DFT results

r2SCAN predicts that a (110) film of Zr3Ti2Zn (about 9 Å thick, with V for the outermost Ti) has a N(E) within ~0.2 eV of E<sub>F</sub> of 1.156 states/eV per atom.

r2SCAN gives TiTaCu (P4/nmm) a cell parameter a of 3.203 angstrom, a c lattice constant of 9.048 angstrom, a crystal density of 10.46 g cm⁻³, an avg. NN distance r<sub>NN</sub> of 2.687 angstrom and a closest atom–atom distance of 2.595 angstrom.